First-principles data

[DFT-HSE06] NiCaF5 (C2/c, no. 15): sizes of the largest moments within atomic spheres (Ni) = 0.85 μB